Simulation summary

At the r2SCAN+rVV10 with HSE06 band edges level, 1L-ZrSeS/1L-antimonene (remark: unreliable, as it has next to no gap; this method failed a lab check: barrier for holes) shows a barrier height for holes going from antimonene to ZrSeS of 1.18 eV.

According to r2SCAN+rVV10 with HSE06 band edges, 1L-CaI$_2$/1L-PtSTe (remark: this method failed a lab check: barrier for holes) has a barrier height for holes going from PtSTe to CaI$_2$ of 2.16 eV.

According to r2SCAN+rVV10 with HSE06 band edges, 1L-MgI$_2$/1L-Sb$_2$Te$_3$ (remark: this method failed a lab check: barrier for holes) has a barrier height for holes going from Sb$_2$Te$_3$ to MgI$_2$ of 1.61 eV.

At the r2SCAN+rVV10 with HSE06 band edges level, In2Se3-tet on SnS (remark: this method failed a lab check: barrier for holes) shows a barrier height for holes going from SnS to In$_2$Se$_3$-tet of 0.383 eV.

According to r2SCAN+rVV10 with HSE06 band edges, 1L-SrFI/1L-PtTeS (remark: this method failed a lab check: barrier for holes) has a barrier height for holes going from PtTeS to SrFI of 0.774 eV.

According to r2SCAN+rVV10 with HSE06 band edges, MoTe2 on SnSe2 (remark: unreliable, as it has next to no gap; this method failed a lab check: barrier for holes) has a barrier height for holes going from SnSe$_2$ to MoTe$_2$ of -1.23 eV.

According to r2SCAN+rVV10 with HSE06 band edges, 1L-MoTe$_2$/1L-Sb$_2$Te$_3$ (remark: this method failed a lab check: barrier for holes) has a barrier height for holes going from Sb$_2$Te$_3$ to MoTe$_2$ of -0.0759 eV.

According to r2SCAN+rVV10 with HSE06 band edges, 1L-HfNI/1L-MoSSe (remark: this method failed a lab check: barrier for holes) has a barrier height for holes going from MoSSe to HfNI of -0.345 eV.

At the r2SCAN+rVV10 with HSE06 band edges level, 1L-YOI/1L-ZrNCl (remark: this method failed a lab check: barrier for holes) shows a barrier height for holes going from ZrNCl to YOI of -0.599 eV.

According to r2SCAN+rVV10 with HSE06 band edges, 1L-WSeS/1L-Mo$_{0.5}$W$_{0.5}$S$_2$ (remark: this method failed a lab check: barrier for holes) has a barrier height for holes going from Mo$_{0.5}$W$_{0.5}$S$_2$ to WSeS of -0.145 eV.

At the r2SCAN+rVV10 with HSE06 band edges level, SiH on MoSi2N4 (remark: this method failed a lab check: barrier for holes) shows a barrier height for holes going from MoSi$_2$N$_4$ to SiH of -0.400 eV.

At the r2SCAN+rVV10 with HSE06 band edges level, 1L-WS$_2$/1L-GeI$_2$ (remark: this method failed a lab check: barrier for holes) shows a barrier height for holes going from GeI$_2$ to WS$_2$ of -0.411 eV.